Simulation summary

compound, space group, system, method, E_vac − EF [eV]
ScIrIn5, P4/mmm, (102) surface, r²SCAN, 4.15
GdFe4B, P6/mmm, (10-11) surface, r²SCAN, 3.53
HfZr2O, C2/c, (010) surface, r²SCAN, 3.65
tetragonal LaAu2Al2, No. 129, (103) slab, r²SCAN, 3.84
tetragonal CaAg2Au, No. 139, (112) slab, r²SCAN, 3.40
CaPt4Si2, P42/mnm, (211) surface, r²SCAN, 4.37
tetragonal RhPd2, No. 139, (103) slab, RPBE, 4.93
Fe5Pt4, I4/mmm, (105) surface, r²SCAN, 4.57
orthorhombic YNiAg, No. 63, "(010) slab, nonmagnetic calculation", r²SCAN, 3.94
rhombohedral Nb6Cr7, No. 166, (01-15) slab, r²SCAN, 4.00
monoclinic Sr2Rh2Si, No. 15, (11-1) slab, r²SCAN, 2.35
cubic CeRh2Au, No. 225, (110) slab, r²SCAN, 3.89
Ta2Ge, I4/mcm, (111) surface, r²SCAN, 4.11
tetragonal Ti4NbSiSb2, No. 140, (110) slab, r²SCAN, 4.27
tetragonal Ni2AuAl, No. 123, "(110) slab, nonmagnetic calculation", r²SCAN, 4.91
orthorhombic TiW2Re, No. 71, (015) slab, GGA-PBEsol, 4.20
tetragonal Pd5AgP, No. 123, (113) slab, r²SCAN, 4.78
trigonal CaAlGe2, No. 164, (10-12) slab, r²SCAN, 3.77
rhombohedral YHf3N4, No. 166, (01-18) slab, r²SCAN, 1.86
Nb3Al, P63/mmc, (10-10) surface, r²SCAN, 4.78
tetragonal BaLa2O2, No. 139, (105) slab, r²SCAN, 2.46
hexagonal Co2AsTe2, No. 194, "(0001) slab, nonmagnetic calculation", GGA-PBEsol, 4.67
LaPd3Pt2, P6/mmm, (20-21) surface, r²SCAN, 4.17
β-NbPt3, -, (201) slab, r²SCAN, 5.02